Q: What does rev-vdW-DF2//r2SCAN+rVV10 give for the reaction O-H* + O-Ta(NMe2)4* → (O)2Ta(NMe2)3* + HNMe2 (later ligand exchange; following O-H* + Ta(NMe2)5 → O-Ta(NMe2)4* + HNMe2; the grafted Ta is bonded to one O of the surface) on amorphous SiO2 surface bearing 4.1 OH groups per nm² (1.45 nm² cell) (remark: r2SCAN+rVV10 missed its lab check on barriers; one patch of a glass that a learned potential made; the saddle may be that of another motion)?
A: The energy barrier is 0.30 eV, the reverse barrier from the adsorbed products is 0.93 eV and the energetic span δE, max(Ej − Ei) with state j after state i, desorption included is 0.76 eV.